- As3Se2 [R-3m]: r2SCAN+D4 net spin moment 0.00 μB per atom
- Ca2Ru2Al [Immm]: r2SCAN net spin moment 0.00 μB per atom
- Pd2As [P-62m]: r2SCAN net spin moment 0.00 μB per atom
- ZnGe(PO4)2 [P3221]: r2SCAN+rVV10 net spin moment 0.00 μB per atom
- SbSiTe3 [R-3]: HSE06+D3 net spin moment 0.00 μB per atom
- CsLiCdTe2 [I-4m2]: r2SCAN+rVV10 net spin moment 0.00 μB per atom
- NbSe4 [P-1]: r2SCAN+rVV10 net spin moment 0.00 μB per atom
- Au2SnF8 [P-1]: r2SCAN+rVV10 net spin moment 0.00 μB per atom
- Ni(BF4)F [C2/c]: r2SCAN net spin moment 0.00 μB per atom
- Hf5Si3 [P63/mcm]: PBEsol net spin moment 0.00 μB per atom
- MnVO4 [C2/c]: r2SCAN+U net spin moment 0.00 μB per atom
- TaW [Imma]: r2SCAN net spin moment 0.00 μB per atom
- Ba2Al [C2/m]: r2SCAN (remark: the magnetic order is undecided) net spin moment 0.22 μB per atom
- YZr3Ir2 [Pmc21]: r2SCAN net spin moment 0.00 μB per atom
- CuHgMn2O6 [P-1]: r2SCAN+U (remark: the magnetic order is undecided) net spin moment 0.50 μB per atom
- Tb2RhIr [Fm-3m]: r2SCAN (remark: 4f moments left out) net spin moment 0.00 μB per atom
- Sc3Mg2Pd3 [P4/mmm]: r2SCAN net spin moment 0.00 μB per atom
- MgZrI6 [P-31c]: r2SCAN+rVV10 net spin moment 0.00 μB per atom
- ErZnAsO [P4/nmm]: HSE06 (remark: 4f moments left out) net spin moment 0.00 μB per atom
- SrMg2O3 [Immm]: HSE06 net spin moment 0.00 μB per atom
- Sr2Ta5O9 [P4/mmm]: r2SCAN net spin moment 0.00 μB per atom
- MoMn3B4 [Pm]: r2SCAN net spin moment 0.91 μB per atom
- beta-Li2BeSiO4: r2SCAN net spin moment 0.00 μB per atom
- Sc4Pb2C [I4/mmm]: r2SCAN net spin moment 0.00 μB per atom
- Ag2AlBS4 [I-4]: r2SCAN net spin moment 0.00 μB per atom
- La2N2S [C2/c]: r2SCAN net spin moment 0.00 μB per atom
- Tl2GeSe3 [P-1]: r2SCAN net spin moment 0.00 μB per atom
- MoRe3 [Fm-3m]: r2SCAN net spin moment 0.00 μB per atom
- rock-salt CdS: r2SCAN net spin moment 0.00 μB per atom
- Li2AgIn [F-43m]: r2SCAN net spin moment 0.00 μB per atom
- Sn2SiTe6 [C2/c]: r2SCAN+rVV10 net spin moment 0.00 μB per atom
- LaSc4Pd5 [P4/mmm]: r2SCAN net spin moment 0.00 μB per atom